orthorhombic PbSeTeZn [Pmm2] was studied in PBE+D3(BJ), where its mean atomic volume equals 29.2 Å3/atom. Within EAM (force field), monoclinic Fe3Ni2Pd [C2/m] (under biaxial strain of +2% in the (001) plane) is found to have a mean atomic volume of 12.3 Å3/atom. monoclinic MnP2Ru [P21/m] (-4.5% biaxial strain in (100), no Poisson relaxation) was studied in DFT (PBEsol), where its average distance from each atom to its closest neighbor equals 2.231 Å, its minimum first-shell coordination distance d_min of Mn equals 2.212 Å and its longest center-to-vertex distance in the Mn coordination polyhedron equals 2.258 Å. Within vdW-DF-cx, 4H-silver [P63/mmc] is found to have a N(E) within ~0.2 eV of EF of 0.268 states/eV per atom and a Fermi-surface average of vF of 13.89 10⁵ m/s.